Calculated properties

| compound | space group | system | functional | remark | result |
|---|---|---|---|---|---|
| SnTiS₄ | P3m1 | - | HSE06 hybrid DFT | - | theoretical smallest direct gap 1.332 eV |
| Si₅Ge₂CSn₂ | Imm2 | at p = 3 GPa | r2SCAN meta-GGA | - | density of states at the Fermi level 0.123 states/eV per atom |
| MoW | Cmmm | +2% biaxial strain in (100), no Poisson relaxation | PET-OMat-S (machine-learned potential) | - | energy relative to the unstrained cell 24.21 meV/atom; mean in-plane stress, positive in tension 11.59 GPa |
| TaScO₄ | P4̄m2 | at p = 9 GPa | DFT (PBEsol) | - | lattice constant a 3.446 Å; lattice constant c 5.030 Å; density 8.060 g/cm³; mean distance to the nearest neighbour 2.005 Å; shortest distance from O to its first shell of neighbours 1.974 Å; longest distance from O to its first shell of neighbours 2.036 Å |
| AlIn₂P₂As | I4̄m2 | - | DFT (PBEsol) | - | formation energy -0.30 eV per atom |
| ZrTi5N6 | C2/m | +1% uniaxial strain along [100] | DFT (PBE) | - | density of states within about 0.4 eV of the Fermi level 0.415 states/eV per atom; energy relative to the unstrained cell 1.234 meV/atom; uniaxial stress, positive in tension 3.914 GPa |
| Mg10TlAs | Amm2 | - | DFT (PBE) | doubtful: it includes the strain energy of another functional's geometry | formation energy -0.04 eV per atom |
| AlGa₂GdO₆ | Cm | - | MACE-MPA-0 (machine-learned potential) | - | lowest optical phonon at the zone centre (negative if imaginary) 62.99 cm⁻¹ |